Calculated properties

Ga2Al2P3As in #5, neutral Ga vacancy, simulation box of 32 atoms by HSE06 => calculated largest energy gap near the Fermi level 1.568 eV, calculated HOMO-LUMO gap 0.000 eV
CaSiN2 in #122, substitutional Bi impurity at the Si site, on 1 of 16 sublattice sites by DD-r2SCANH (remark: doubtful) => calculated largest energy gap near the Fermi level 2.029 eV [experimental value: undoped CaSiN2 (orthorhombic, Pbca): optical gap 4.16 eV (approximate value, diffuse reflection spectrum)]